Computed values

| compound | space group | system | method | remark | result |
|---|---|---|---|---|---|
| MoReS3Se | - | sheet, -0.75% uniaxial strain along a shortest lattice vector | r2SCAN meta-GGA | - | N(E) within ~0.2 eV of EF 0.425 states/eV per atom |
| GeSc2SeTe3 | Imm2 | -1.5% biaxial strain in the (100) plane | DFT (PBEsol) | - | lattice parameter along the a axis 5.725 Å; unit cell dimension b 5.646 Å; lattice parameter c 11.30 Å; mass per unit volume 5.678 g/cm3; mean nearest-neighbor separation 2.767 Å; shortest center-to-vertex distance in the Sc coordination polyhedron 2.665 Å |
| W3TaS5Se3 | P3m1 | - | DFT-LDA | doubtful: it includes the strain energy of another functional's geometry | E_form -0.9 eV atom⁻¹ |
| Al5P2As2Sb | Imm2 | - | DFT (PBEsol) | - | conduction-band effective mass 0.35 m0 |
| ZrPtSe4 | P2/m | [001]–[010] shear strain: +3.38% | rVV10 | without LO-TO splitting | highest optical phonon frequency at Γ 223 cm-1 |
| Sr2Mn7F18 | P-1 | - | PBE+U | - | net magnetic moment μ 0.2 μB per atom |
| SiGe | P3m1 | +2.4% uniaxial strain along [11-20] | DFT-LDA | - | V/N 21 Å3/atom |
| Ti2CoAl | P4/mmm | - | EAM (force field) | doubtful: it relaxed to a cell whose proportions differ from the given one's by over 8% | stiffness matrix element C44 66.35 GPa; Poisson's ratio from the Hill-averaged bulk and shear moduli 0.345; longitudinal wave velocity of the polycrystalline aggregate 6.077 km s⁻¹; transverse elastic wave velocity in the polycrystal 2.953 km s⁻¹; elastic Debye temperature θD 394.5 K |